DFT results

With scattering in proportion to the density of states in r²SCAN with spin-orbit coupling, we obtain for half-Heusler TiPdSn (space group F-43m) (temperature: 300, doping: 20) an n-type Seebeck coefficient S (n = 10²⁰ cm⁻³, T = 300 K, scattering rate ∝ DOS) of -164 uV/K and a thermopower at p = 10²⁰ cm⁻³ and T = 300 K with a scattering rate proportional to the density of states of 195 uV/K.

With scattering in proportion to the density of states in r²SCAN with spin-orbit coupling, we obtain for SbI3Cl6 (space group C2/m) (temperature: 300, doping: 20) an n-type Seebeck coefficient S (n = 10²⁰ cm⁻³, T = 300 K, scattering rate ∝ DOS) of -201 uV/K and a thermopower at p = 10²⁰ cm⁻³ and T = 300 K with a scattering rate proportional to the density of states of 278 uV/K.

Calculations on RaTe2 (space group C2/c) (temperature: 300, doping: 20) with scattering in proportion to the density of states in r²SCAN with spin-orbit coupling yield an n-type Seebeck coefficient S (n = 10²⁰ cm⁻³, T = 300 K, scattering rate ∝ DOS) of -97 uV/K and a thermopower at p = 10²⁰ cm⁻³ and T = 300 K with a scattering rate proportional to the density of states of 206 uV/K.

With scattering in proportion to the density of states in r²SCAN with spin-orbit coupling, we obtain for KAsSeS (space group Cm) (temperature: 300, doping: 20) an n-type Seebeck coefficient S (n = 10²⁰ cm⁻³, T = 300 K, scattering rate ∝ DOS) of -32 uV/K and a thermopower at p = 10²⁰ cm⁻³ and T = 300 K with a scattering rate proportional to the density of states of 54 uV/K.

With scattering in proportion to the density of states in r²SCAN with spin-orbit coupling, we obtain for RbZnAs (space group P63/mmc) (temperature: 300, doping: 20) an n-type Seebeck coefficient S (n = 10²⁰ cm⁻³, T = 300 K, scattering rate ∝ DOS) of 56 uV/K and a thermopower at p = 10²⁰ cm⁻³ and T = 300 K with a scattering rate proportional to the density of states of 11 uV/K.